1. vacant N site near the interface of SiO2 on Si3N4, distance to interface 2 = 6.2 Å, in a-Si3N4, Si coordination number 3: HSE (remark: one site in one model; this method missed its lab check) isotropic HFCC (29Si) of the atom with the largest spin population, charge state -2 -561.6 MHz
2. silicon vacancy (V_Si) near the interface of SiO2 with (001)-oriented Si0.75Ge0.25 coherently strained to silicon, Si0.75Ge0.25 side of interface 2, d = 4.8 Å, NN = 1 Ge + 3 Si: HSE (remark: one site in one model; this method missed its lab check) isotropic HFCC (29Si) of the atom with the largest spin population, charge state -1 -360.4 MHz
3. H interstitial near the interfaces of a HfO2/SiO2/Si(001) gate stack, Δz = 0.7 Å into Si from interface 1 (top (001) face, Si against SiO2), 2 Si bonded in the +1 state, 1 Si in the -1 state: HSE (remark: one site in one model; this method missed its lab check) isotropic HFCC (29Si) of the atom with the largest spin population, charge state 0 -171.9 MHz
4. O-vacancy defect near the SiO2–4H-SiC(11-20) interface, distance to interface 2 = 4.7 Å, in a-SiO2, Si coordination number 2: HSE (remark: one site in one model; this method missed its lab check) isotropic HFCC (29Si) of the atom with the largest spin population, charge state +1 -1122.3 MHz
5. a Si vacancy near the interface of HfO2 on Si(001), 0.3 Å into the Si from interface 1, the upper (001) face of Si against HfO2, at a site bonded to 2 O + 2 Si: HSE (remark: one site in one model; this method missed its lab check) isotropic HFCC (29Si) of the atom with the largest spin population, charge state -1 -224.9 MHz
6. Si-site vacancy near SiO2 on Si(001), model #3, site with 4 bonded Si neighbours, 3.3 Å into Si from interface 2: HSE (remark: one site in one model; the defect moves or rebonds away from this site; this method missed its lab check) isotropic HFCC (29Si) of the atom with the largest spin population, charge state +1 -222.7 MHz
7. an O vacancy near the interface of amorphous SiO2 on amorphous InGaZnO4, 4.3 Å into the amorphous SiO2 from interface 2, at a site bonded to 2 Si: HSE (remark: one site in one model; this method missed its lab check) isotropic HFCC (29Si) of the atom with the largest spin population, charge state +1 -1061.0 MHz
8. interstitial H near the interface of pseudomorphic Si0.75Ge0.25 on Si(001), d = 6.8 Å into Si from interface 1, 2-fold Si coordination for q = +1, 1-fold for q = -1: HSE (remark: one site in one model; this method missed its lab check) isotropic HFCC (29Si) of the atom with the largest spin population, charge state 0 -109.1 MHz
9. an N vacancy near the interface of Si4O5N2 on Si(001), 2.1 Å into the amorphous Si4O5N2 from interface 1, at a site bonded to 3 Si: HSE (remark: one site in one model; the defect moves or rebonds away from this site; this method missed its lab check) isotropic HFCC (29Si) of the atom with the largest spin population, charge state 0 -440.8 MHz